AM05 gives CFeN2 (space group R-3m) a net spin moment of 0.00 Bohr magnetons per atom.

MGGAC gives BiHAt2 (space group P63/mmc) a computed minimum direct band gap of 1.973 eV.

SCAN predicts that C5Mo2W2Zr (space group P3m1) has a ΔEf of -0.10 eV/atom.

HSE06+D3 gives HfZr2SSe5 (space group Cm) a volume per atom of 25.4 A^3/atom.

PBEsol+D3(BJ) predicts that CdAlSbSe (space group R3m) (-1% biaxial strain in the (0001) plane) has a ΔE vs. the undeformed cell of 1.998 meV atom⁻¹ and an avg. in-plane stress (+ = tension) of -1.073 GPa.

MACE-MPA-0 (machine-learned potential) gives Ga2OSc6 (space group Fm-3m) (remark: without LO-TO splitting) a highest Γ-point phonon frequency of 408 cm⁻¹.

DFT-LDA gives F6HgSi (space group R-3) an ε∞ (isotropic average) of 2.559, an isotropically averaged refractive index n(λ → ∞) of 1.600 and a refractive index difference ne − no of 0.019.

GGA-PBEsol predicts that GaGe2Y (space group P4/mmm) (remark: doubtful) has an avg. Fermi velocity vF of 7.796 10⁵ m/s.

HSE gives Ag5Ge (space group C2/m) (remark: without LO-TO splitting) a highest Γ-point phonon frequency of 155 cm⁻¹.

rVV10 predicts that TaWS2Se2 (space group P3m1) (remark: without LO-TO splitting) has a highest Γ-point phonon frequency of 384 cm⁻¹.

HSE gives ZrRuNiSi2 (space group I-4m2) a lowest optical phonon frequency at Γ (imaginary shown as negative) of 145.4 cm⁻¹.

HSE06+BSE predicts that ClH2I3Lu2 (space group P3m1) has a 589 nm refractive index with excitonic contributions included of 2.505.